PET-OMat-S (machine-learned potential) gives Zr2FeGaC [P4/mmm, #123] (remark: not the ground state) a B0 of 138 GPa. PET-OMAD-S (machine-learned potential) gives BaPd2 [P6/mmm, #191] a cell volume per atom of 25.3 A^3/atom. HSE06+BSE gives C5N4 [R3c, #161] (+3% biaxial strain in the (11-20) plane) a lowest direct exciton binding energy of 3.477 eV, an EX (lowest bright state) of 5.399 eV, an optical absorption threshold at 10 per micron of 5.283 eV, an optical reflectivity at a wavelength of 589 nm of 5.804 % and a refractive index n (λ = 589 nm) of 1.635. LDA gives As10Te3 [R-3m, #166] a density of states within about 0.4 eV of the Fermi energy of 0.170 states/eV per atom. vdW-DF-cx predicts that Mo2CoPtAl8 [R3, #146] (-1.5% biaxial strain in the (10-10) plane) has a density of states within about 0.4 eV of the Fermi energy of 0.385 states/eV per atom. PBEsol gives Sr2RhFeGe2 [P-4m2] a heat of formation of -0.49 eV per atom. PBEsol predicts that Be2Si2NAs3 [C2, #5] has an optical absorption threshold at 10 per micron of 2.150 eV, an optical reflectivity at a wavelength of 589 nm of 38.15 %, a refractive index n (λ = 589 nm) of 4.185, an extinction coefficient at 589 nm of 0.424, a refractive index n (λ = 193 nm) of 1.712 and an extinction coefficient at 193 nm of 2.644. r2SCAN gives AsTlF6 [R-3, #148] a computed band gap Eg of 1.67 eV. GW (G₀W₀@r²SCAN) gives C6H9FO4 [P212121] (at 2 GPa) a computed band gap Eg of 7.81 eV. LDA gives In4PAsBiSb [Pm, #6] a computed band gap Eg of 0.00 eV. MACE-MPA-0 (machine-learned potential) gives VPd6In [P4/mmm, #123] a cell volume per atom of 15.7 A^3/atom. optPBE-vdW predicts that MgSc2SiO6 [P-6m2, #187] has a computed band gap Eg of 2.12 eV.